Simulation summary

rhombohedral Pb3SiGe4 [R3m], using the Sn3SiGe4 cell parameters by optB88-vdW → average DOS within approximately ±0.2 eV of the Fermi level 0.243 states/eV per atom
hexagonal ZrAuZn4 [P6/mmm], (11-20) plane strained biaxially by +1.6%, remaining dimensions unchanged by r2SCAN+SOC → average DOS within approximately ±0.2 eV of the Fermi level 0.397 states/eV per atom
tetragonal SrAgPd2Ga [I-4m2] by r2SCAN+rVV10 → average DOS within approximately ±0.2 eV of the Fermi level 0.380 states/eV per atom
Lu2AsO2 [I4/mmm] by GGA-PBEsol → average DOS within approximately ±0.2 eV of the Fermi level 0.144 states/eV per atom, VRH shear modulus G 32.48 GPa, Hill Young's modulus E_H 86.59 GPa, stiffness matrix element C11 164.1 GPa, stiffness matrix element C12 83.60 GPa, stiffness matrix element C13 34.76 GPa
tetragonal CuAuGaBO4 [I-4] by MS1 → average DOS within approximately ±0.2 eV of the Fermi level 0.637 states/eV per atom
orthorhombic V2Fe [Fddd] by HSE06 → average DOS within approximately ±0.2 eV of the Fermi level 0.468 states/eV per atom
tetragonal LaCo2B2 [I4/mmm], at p = 3 GPa by r²SCAN → average DOS within approximately ±0.2 eV of the Fermi level 0.402 states/eV per atom, orientationally averaged unscreened plasma frequency 3.900 eV, Drude ħω_p (ab-plane component) 3.612 eV, Drude plasma energy ħω_p along the c axis 4.420 eV, product of resistivity and electron mean free path, averaged over directions 14.42 10⁻¹⁶ Ω m², ρλ figure of merit for basal-plane transport 16.50 10⁻¹⁶ Ω m²
rhombohedral Ni3Zn3Ge [R-3m] by rev-vdW-DF2 (remark: doubtful) → average DOS within approximately ±0.2 eV of the Fermi level 0.510 states/eV per atom